{"formula": "Zr2SOH2Br2", "sg": "Pm", "xc": "r²SCAN+rVV10", "optical absorption threshold at 10 per micron [eV]": 3.001, "reflectance (589 nm) [%]": 21.65, "refractive index at a wavelength of 589 nm": 2.740, "extinction coefficient κ (λ = 589 nm)": 0.000, "refractive index at a wavelength of 193 nm": 2.154, "extinction coefficient κ (λ = 193 nm)": 1.762}
{"formula": "Ba3ZnAs2O", "sg": "P4/mmm", "case": "at 0.5 GPa", "xc": "PBEsol", "optical absorption threshold at 10 per micron [eV]": 1.637, "reflectance (589 nm) [%]": 26.66, "refractive index at a wavelength of 589 nm": 2.965, "extinction coefficient κ (λ = 589 nm)": 0.670, "refractive index at a wavelength of 193 nm": 1.296, "extinction coefficient κ (λ = 193 nm)": 1.650}
{"formula": "Ag3Mg2F7", "sg": "I4/mmm", "case": "pressurized to 16 GPa", "xc": "PBEsol", "optical absorption threshold at 10 per micron [eV]": 4.541, "reflectance (589 nm) [%]": 8.404, "refractive index at a wavelength of 589 nm": 1.816, "extinction coefficient κ (λ = 589 nm)": 0.025, "refractive index at a wavelength of 193 nm": 1.697, "extinction coefficient κ (λ = 193 nm)": 0.379}
{"formula": "chalcopyrite CuBSe2", "xc": "r²SCAN", "optical absorption threshold at 10 per micron [eV]": 2.712, "reflectance (589 nm) [%]": 29.87, "refractive index at a wavelength of 589 nm": 3.410, "extinction coefficient κ (λ = 589 nm)": 0.002, "refractive index at a wavelength of 193 nm": 2.717, "extinction coefficient κ (λ = 193 nm)": 1.726}
{"formula": "In3GaAl2As6", "sg": "Cm", "case": "(001) plane strained biaxially by +2.4%, remaining dimensions unchanged", "xc": "r²SCANh", "optical absorption threshold at 10 per micron [eV]": 2.233, "reflectance (589 nm) [%]": 33.76, "refractive index at a wavelength of 589 nm": 3.738, "extinction coefficient κ (λ = 589 nm)": 0.350, "refractive index at a wavelength of 193 nm": 1.527, "extinction coefficient κ (λ = 193 nm)": 2.730}
{"formula": "LiAlSe2", "sg": "Pmm2", "xc": "HSE06", "optical absorption threshold at 10 per micron [eV]": 4.910, "reflectance (589 nm) [%]": 14.48, "refractive index at a wavelength of 589 nm": 2.229, "extinction coefficient κ (λ = 589 nm)": 0.000, "refractive index at a wavelength of 193 nm": 2.708, "extinction coefficient κ (λ = 193 nm)": 1.438}
{"formula": "ordered KLi2Sb0.5As0.5", "sg": "Pmm2", "case": "(001) plane strained biaxially by +2.25%, remaining dimensions unchanged", "xc": "DD-r²SCANH", "optical absorption threshold at 10 per micron [eV]": 2.979, "reflectance (589 nm) [%]": 20.22, "refractive index at a wavelength of 589 nm": 2.633, "extinction coefficient κ (λ = 589 nm)": 0.044, "refractive index at a wavelength of 193 nm": 0.966, "extinction coefficient κ (λ = 193 nm)": 1.774}
{"formula": "Ba4Ga6O12S", "sg": "I-43m", "case": "on the lattice of Sr4Ga6O12S", "xc": "r²SCAN", "optical absorption threshold at 10 per micron [eV]": 4.714, "reflectance (589 nm) [%]": 8.521, "refractive index at a wavelength of 589 nm": 1.825, "extinction coefficient κ (λ = 589 nm)": 0.000, "refractive index at a wavelength of 193 nm": 1.913, "extinction coefficient κ (λ = 193 nm)": 0.321}
{"formula": "carbon dioxide", "sg": "R-3c", "case": "pressurized to 1 GPa", "xc": "DD-r²SCANH", "optical absorption threshold at 10 per micron [eV]": 12.80, "reflectance (589 nm) [%]": 3.245, "refractive index at a wavelength of 589 nm": 1.440, "extinction coefficient κ (λ = 589 nm)": 0.000, "refractive index at a wavelength of 193 nm": 1.500, "extinction coefficient κ (λ = 193 nm)": 0.000, "observed": "CO2 (solid, Pa-3) at ambient pressure: refractive index = 1.41 (at 589 nm)"}
{"formula": "scheelite-type hafnium germanate", "case": "+2.4% biaxial strain parallel to (110)", "xc": "MN12-L", "optical absorption threshold at 10 per micron [eV]": 5.461, "reflectance (589 nm) [%]": 11.87, "refractive index at a wavelength of 589 nm": 2.051, "extinction coefficient κ (λ = 589 nm)": 0.000, "refractive index at a wavelength of 193 nm": 2.541, "extinction coefficient κ (λ = 193 nm)": 0.388}
{"formula": "Y5AgSe8", "sg": "I-4", "case": "[001]–[100] shear strain: +1.12%", "xc": "r²SCAN", "optical absorption threshold at 10 per micron [eV]": 2.569, "reflectance (589 nm) [%]": 31.23, "refractive index at a wavelength of 589 nm": 3.533, "extinction coefficient κ (λ = 589 nm)": 0.058, "refractive index at a wavelength of 193 nm": 1.875, "extinction coefficient κ (λ = 193 nm)": 1.929}
{"formula": "Mg2Ta2O7", "sg": "C2/m", "case": "-1.5% strain along [100], no Poisson relaxation", "xc": "r²SCAN", "optical absorption threshold at 10 per micron [eV]": 5.080, "reflectance (589 nm) [%]": 10.24, "refractive index at a wavelength of 589 nm": 1.941, "extinction coefficient κ (λ = 589 nm)": 0.000, "refractive index at a wavelength of 193 nm": 2.250, "extinction coefficient κ (λ = 193 nm)": 0.524}
{"formula": "ordered MgSn0.5Si0.5As2", "sg": "I-4", "case": "(100) plane strained biaxially by +2%, remaining dimensions unchanged", "xc": "DD-RSH-CAM", "optical absorption threshold at 10 per micron [eV]": 2.212, "reflectance (589 nm) [%]": 35.31, "refractive index at a wavelength of 589 nm": 3.904, "extinction coefficient κ (λ = 589 nm)": 0.298, "refractive index at a wavelength of 193 nm": 1.529, "extinction coefficient κ (λ = 193 nm)": 2.352}
{"formula": "CuGa4AlTe8", "sg": "P-42m", "case": "+3% uniaxial strain along [001]", "xc": "PBEsol", "optical absorption threshold at 10 per micron [eV]": 1.553, "reflectance (589 nm) [%]": 38.02, "refractive index at a wavelength of 589 nm": 3.918, "extinction coefficient κ (λ = 589 nm)": 1.049, "refractive index at a wavelength of 193 nm": 1.226, "extinction coefficient κ (λ = 193 nm)": 2.269}
{"formula": "Tl2SnH5F", "sg": "I4mm", "xc": "SOGGA11-X", "optical absorption threshold at 10 per micron [eV]": 5.269, "reflectance (589 nm) [%]": 11.58, "refractive index at a wavelength of 589 nm": 2.032, "extinction coefficient κ (λ = 589 nm)": 0.000, "refractive index at a wavelength of 193 nm": 2.631, "extinction coefficient κ (λ = 193 nm)": 0.802}
{"formula": "SrPbMgH6", "sg": "P3m1", "xc": "mBJ", "optical absorption threshold at 10 per micron [eV]": 3.783, "reflectance (589 nm) [%]": 16.64, "refractive index at a wavelength of 589 nm": 2.378, "extinction coefficient κ (λ = 589 nm)": 0.000, "refractive index at a wavelength of 193 nm": 1.607, "extinction coefficient κ (λ = 193 nm)": 1.529}
{"formula": "ZnSnSSe", "sg": "P63mc", "xc": "HSE06", "optical absorption threshold at 10 per micron [eV]": 2.353, "reflectance (589 nm) [%]": 27.38, "refractive index at a wavelength of 589 nm": 3.173, "extinction coefficient κ (λ = 589 nm)": 0.250, "refractive index at a wavelength of 193 nm": 1.951, "extinction coefficient κ (λ = 193 nm)": 1.889}
{"formula": "α-vanadium(V) oxide", "xc": "HSE06+D3", "optical absorption threshold at 10 per micron [eV]": 3.998, "reflectance (589 nm) [%]": 13.81, "refractive index at a wavelength of 589 nm": 2.183, "extinction coefficient κ (λ = 589 nm)": 0.000, "refractive index at a wavelength of 193 nm": 2.002, "extinction coefficient κ (λ = 193 nm)": 1.073, "observed": "refractive index = 2.42"}
{"formula": "B3 magnesium selenide", "xc": "DSH", "optical absorption threshold at 10 per micron [eV]": 5.365, "reflectance (589 nm) [%]": 11.76, "refractive index at a wavelength of 589 nm": 2.044, "extinction coefficient κ (λ = 589 nm)": 0.000, "refractive index at a wavelength of 193 nm": 3.369, "extinction coefficient κ (λ = 193 nm)": 0.801, "observed": "MgSe (phase not stated): refractive index = 2.44 (at 589 nm)"}
{"formula": "SrSnO3", "sg": "Imma", "case": "+2% biaxial strain in the (100) plane, other dimensions held", "xc": "HSE06", "optical absorption threshold at 10 per micron [eV]": 4.462, "reflectance (589 nm) [%]": 9.985, "refractive index at a wavelength of 589 nm": 1.924, "extinction coefficient κ (λ = 589 nm)": 0.000, "refractive index at a wavelength of 193 nm": 2.101, "extinction coefficient κ (λ = 193 nm)": 0.272}
{"formula": "BiSbSi2O7", "sg": "C2", "xc": "HSE06", "optical absorption threshold at 10 per micron [eV]": 5.073, "reflectance (589 nm) [%]": 10.09, "refractive index at a wavelength of 589 nm": 1.931, "extinction coefficient κ (λ = 589 nm)": 0.000, "refractive index at a wavelength of 193 nm": 2.384, "extinction coefficient κ (λ = 193 nm)": 0.695}
{"formula": "SeO2", "sg": "P42/mbc", "xc": "GW (G₀W₀@r²SCAN)", "optical absorption threshold at 10 per micron [eV]": 5.803, "reflectance (589 nm) [%]": 10.80, "refractive index at a wavelength of 589 nm": 1.979, "extinction coefficient κ (λ = 589 nm)": 0.000, "refractive index at a wavelength of 193 nm": 2.897, "extinction coefficient κ (λ = 193 nm)": 0.829, "observed": "refractive index = 1.76 (at 589 nm)"}
{"formula": "ordered Hf0.25Zr0.75O2", "sg": "I-42m", "case": "+1.5% biaxial strain parallel to (100)", "xc": "r²SCAN", "optical absorption threshold at 10 per micron [eV]": 5.035, "reflectance (589 nm) [%]": 15.13, "refractive index at a wavelength of 589 nm": 2.273, "extinction coefficient κ (λ = 589 nm)": 0.000, "refractive index at a wavelength of 193 nm": 2.991, "extinction coefficient κ (λ = 193 nm)": 1.027}
{"formula": "SrGa2PtO6", "sg": "R-3", "xc": "LAK", "optical absorption threshold at 10 per micron [eV]": 4.633, "reflectance (589 nm) [%]": 12.50, "refractive index at a wavelength of 589 nm": 2.094, "extinction coefficient κ (λ = 589 nm)": 0.000, "refractive index at a wavelength of 193 nm": 1.674, "extinction coefficient κ (λ = 193 nm)": 1.951}
{"formula": "K3SF", "sg": "Pm-3m", "xc": "DSH", "optical absorption threshold at 10 per micron [eV]": 5.265, "reflectance (589 nm) [%]": 6.774, "refractive index at a wavelength of 589 nm": 1.704, "extinction coefficient κ (λ = 589 nm)": 0.000, "refractive index at a wavelength of 193 nm": 2.241, "extinction coefficient κ (λ = 193 nm)": 0.581}
{"formula": "ScBiO4", "sg": "Cmmm", "xc": "HSE06", "remark": "doubtful: two programs disagree under PBEsol", "optical absorption threshold at 10 per micron [eV]": 3.613, "extinction coefficient κ (λ = 193 nm)": 0.444}
{"formula": "Cu2HgGeS4", "sg": "Pmn21", "case": "at 12 GPa", "xc": "r²SCAN", "optical absorption threshold at 10 per micron [eV]": 2.409, "reflectance (589 nm) [%]": 28.26, "refractive index at a wavelength of 589 nm": 3.240, "extinction coefficient κ (λ = 589 nm)": 0.298, "refractive index at a wavelength of 193 nm": 2.114, "extinction coefficient κ (λ = 193 nm)": 1.592}
{"formula": "MoSe2", "sg": "P-6m2", "case": "at 0.5 GPa", "xc": "DD-RSH-CAM", "optical absorption threshold at 10 per micron [eV]": 2.143, "reflectance (589 nm) [%]": 39.00, "refractive index at a wavelength of 589 nm": 4.291, "extinction coefficient κ (λ = 589 nm)": 0.380, "refractive index at a wavelength of 193 nm": 1.843, "extinction coefficient κ (λ = 193 nm)": 2.446, "observed": "MoSe2 (2H, P63/mmc) at ambient pressure: refractive index = 4.93 (at 590 nm, Kramers-Kronig reflectivity)"}
{"formula": "silver pyrosilicate", "sg": "P2/c", "case": "+3% strain along [010], no Poisson relaxation", "xc": "PBEsol", "optical absorption threshold at 10 per micron [eV]": 1.766, "reflectance (589 nm) [%]": 21.70, "refractive index at a wavelength of 589 nm": 2.588, "extinction coefficient κ (λ = 589 nm)": 0.590, "refractive index at a wavelength of 193 nm": 1.873, "extinction coefficient κ (λ = 193 nm)": 1.009}
{"formula": "Ba2Li2STeF2", "sg": "P4mm", "xc": "r²SCAN+rVV10", "optical absorption threshold at 10 per micron [eV]": 4.239, "reflectance (589 nm) [%]": 13.70, "refractive index at a wavelength of 589 nm": 2.175, "extinction coefficient κ (λ = 589 nm)": 0.000, "refractive index at a wavelength of 193 nm": 1.897, "extinction coefficient κ (λ = 193 nm)": 1.509}
{"formula": "cotunnite hafnia", "sg": "Pnma", "case": "+2% strain along [010], no Poisson relaxation", "xc": "GW (G₀W₀@HSE06)", "optical absorption threshold at 10 per micron [eV]": 6.801, "reflectance (589 nm) [%]": 13.99, "refractive index at a wavelength of 589 nm": 2.195, "extinction coefficient κ (λ = 589 nm)": 0.000, "refractive index at a wavelength of 193 nm": 2.770, "extinction coefficient κ (λ = 193 nm)": 0.043, "observed": "unstrained HfO2 (phase not stated): refractive index = 1.95 (infrared)"}
{"formula": "LiCu3ZrTe4", "sg": "P-43m", "case": "[001]–[110] shear strain: +2.4%", "xc": "PBEsol", "optical absorption threshold at 10 per micron [eV]": 1.976, "reflectance (589 nm) [%]": 40.12, "refractive index at a wavelength of 589 nm": 4.290, "extinction coefficient κ (λ = 589 nm)": 0.823, "refractive index at a wavelength of 193 nm": 2.068, "extinction coefficient κ (λ = 193 nm)": 2.034}